Calculated properties

* wurtzite InN (P63mc): revTPSS E_f 0.1 eV per atom [experiment: formation enthalpy = -4.2 kcal/mol (298 K)]